Crystal	Space group	System	Method	Remark	Result
wurtzite gallium mononitride	P6_3mc	defect pair of the N self-interstitial and a substitutional In impurity at the Ga site, net spin 2 μB at charge +1 and 1 μB at charge 0, in a metastable form at charge 0	HISS	the pair isn't bound at some charges; this method missed its lab check	(0/+) charge transition level above the VBM 2.42 eV; (0/+) charge transition level below the CBM 1.63 eV
alpha-quartz silicon(IV) oxide	P3_221	defect pair of a Na interstitial and a substitutional Hf impurity at the Si site, net spin 0 μB at charge +1 and 1 μB at charge 0	HISS	one charge is never the lowest (negative U); from an extrapolated curve; such values missed their lab check	Franck–Condon shift d_FC in charge state 0, from the geometry of charge state +1 1.85 eV; Huang–Rhys S of the final charge state 0 after a vertical transition at the geometry of charge state +1 61
bilayer of GaSe-type Ga2SeTe (Te-Ga-Ga-Se from the bottom) on SnSe2 in AbC BccB stacking	-	sites lettered from the bottom, anions in capitals, strained to a common lattice	HSE06 on r²SCAN+rVV10 geometries	not checked against measurements	VB edge position at Γ relative to E_vac on the upper side -5.688 eV; VBM weight on layer 1 from the bottom 0.00 %; VBM weight on layer 2 from the bottom 100 %; vacuum-aligned CBM at M (top-side vacuum reference) -5.383 eV; layer-projected weight of the conduction band minimum (CBM) on layer 1 from the bottom 97 %; layer-projected weight of the conduction band minimum (CBM) on layer 2 from the bottom 3 %
corundum (aluminum(III) oxide)	-	defect pair of a substitutional Ga impurity at the Al site and a substitutional C impurity at the Al site, charge 0, spin 1/2, about C1 symmetry, nucleus: Al with 6 O at 1.75 to 2.17 Å, 3.15 Å from the atom with the most spin, mean of 2 alike	DD-PBE0 on HSE06 geometries	this charge is never the stable one; the isotropic part lacks core polarization	²⁷Al Fermi contact coupling A_iso 13.1 MHz; ²⁷Al dipolar hyperfine coupling b (A_∥ = a_iso + 2b) 1.35 MHz